{"formula": "Cd₃IrO₆", "sg": "Ia-3", "case": "transition: Néel", "xc": "DFT (r2SCAN)", "energy of disordered spins above the order [meV per spin]": 53, "share of their size that disordered spins keep [%]": 103, "change of pressure as the spins disorder [GPa]": 0.2}
{"formula": "Mn₄N₃", "sg": "P4/nmm", "case": "transition: Néel", "xc": "DFT (r2SCAN)", "energy of disordered spins above the order [meV per spin]": 119, "share of their size that disordered spins keep [%]": 99, "change of pressure as the spins disorder [GPa]": 0.6}